DFT results

GGA-PBEsol gives Sn2Ge3SiN8 [C2/m] (+0.8% uniaxial strain along [100]) a theoretical band gap of 1.0 eV.

HSE predicts that PbGeTi2O6 [P4/mmm] has a theoretical band gap of 3.0 eV.